crystal & system & theory & remark & energy of mixing from CrSBr and CoSBr as such sheets [meV/atom] \\
\hline
Cr3CoS4Br4 & two-dimensional crystal & DFT-PBEsol & doubtful: it includes the strain energy of another functional's geometry & 28.55 \\